r²SCAN run on Ru5Zr2SiB2 (P4/mbm), (100) facet finished: work function φ = 4.0 eV
r²SCAN+rVV10 run on calcite LuBO3 (R-3c), (11-26) facet finished: surface energy σ = 1.3 J/m^2
a search for surface states (r²SCAN) run on CrLa2O6 (C2/c) (remark: may differ on a face or cut of like energy) finished: calculated band gap narrowing due to unoccupied surface states = 0.14 eV, calculated extension of filled surface states into the gap from the valence band edge = 0.33 eV, calculated total extent of surface states into the band gap = 0.47 eV
r²SCAN run on In2Lu (Cmmm) finished: mass density = 9.31 g cm⁻³, energy above the lowest-energy combination of other phases = -13 meV per atom, E_coh = 3.52 eV atom⁻¹, density of states at the Fermi level = 0.40 per eV per atom
r²SCAN run on Cu4La3Sb4 (Immm), (001) facet finished: work function φ = 2.6 eV
PBEsol run on cubic ScB12, (331) facet finished: surface energy σ = 2.8 J/m^2
the study of a defect in HSE06 (with r²SCAN+rVV10's lattice and size correction) run on arsenolite (As4O6), Nb substitutional on As (Nb_As) finished: EC − ED (HSE06) = 2.29 eV, defect acceptor charge transition level (CTL) relative to EV from the HSE06 hybrid functional = 4.60 eV, ionisation energy of the defect's deepest level with respect to the nearer band edge (HSE06) = 2.29 eV
r²SCAN run on LaMnSi2 (Cmcm), neutral Mn vacancy finished: vacancy-induced change in total magnetic moment = 4.1 μB
r²SCAN run on PtAgAsS2 (Cmc2_1), (130) facet finished: surface energy σ = 0.7 J/m^2
r²SCAN run on Ni9Mg2La (R-3m) finished: net magnetization = 0.3 μB per atom
r²SCAN+U run on Ti4BaO9 (Pmmn), (001) facet finished: surface energy σ = 0.6 J/m^2
HSE06 run on Gd2Si2O7 (Pnma) finished: calculated band gap = 6.9 eV
r²SCAN run on Au3Zr5 (P4/mmm) finished: mass density = 10.44 g cm⁻³, energy above the lowest-energy combination of other phases = 24 meV per atom, E_coh = 5.30 eV atom⁻¹, density of states at the Fermi level = 0.60 per eV per atom
r²SCAN+rVV10 run on CuAg2SbS4 (I-42m), (001) facet finished: surface energy σ = 0.5 J/m^2
RPA on RPBE's orbitals, for r²SCAN's lowest face run on rhombohedral perovskite AlBiO3 finished: surface formation energy calculated within the random-phase approximation (RPA) = 0.87 J/m^2
r²SCAN run on Hf3BN2 (Cmcm) finished: bulk modulus B0 = 250 GPa